At the r2SCAN+rVV10 level, Pm-3n Nb3Ge(100) on Cmce Ta3I7(001) shows a shortest distance across of 2.81 Å and an interface dipole of -1.12 eV.

At the r2SCAN with hybrid band edges level, the a-Ba0.8Be0.2O/4H-SiC heterojunction (remark: a learned potential made the glass) shows a hole barrier of 1.27 eV.

According to r2SCAN+rVV10, the MgI2(0001)/RbSmS2(0001) interface has a work of separation of 0.150 J/m², a shortest distance across of 3.82 Å and an interface dipole of 0.515 eV.

According to r2SCAN+rVV10, P21/c SrNb2O6(010) on Pnma Sb2S3(100) has a work of separation of 0.618 J/m², a shortest distance across of 2.31 Å and an interface dipole of -0.275 eV.